Computed values

ordered MgSiP0.5Sb1.5 (C2, monoclinic) | PBEsol | energy of formation: -0.1 eV per atom
Al1 La1 Mg1 Pb2 (P3m1, trigonal) | PBEsol (remark: without LO-TO splitting) | top optical phonon: 224 cm⁻¹
C3 Hf1 Nb1 Ta1 (P3m1, trigonal) | r²SCAN | resistivity at 300 K: 25 μΩ cm
F6 Ga2 Mo1 Na1 (Fm-3m, cubic) | r²SCAN+rVV10 | mean electron mass: 0.52 electron masses